Calculations on Mo2AsS2(010) (P2_1/m) (9.5 Å film) with r²SCAN yield a work function of 4.53 eV.